crystal, space group, case, theory, workfunction [eV]
In1 Ni2 Pd1 Sb1(112̄0) slab, "P3m1, #156", 6.3 Å film, r2SCAN+rVV10, 4.62
Y3Co2Ni, P4/mmm, "(110) surface, 7.0 Å film", r2SCAN+rVV10, 3.69
Ag7 Cu1(100) slab, "Cmmm, #65", 19.4 Å film, optPBE-vdW, 4.50
Zr2Co2Sn, P4/mbm, "(100) surface, 7.1 Å film", HSEsol, 3.51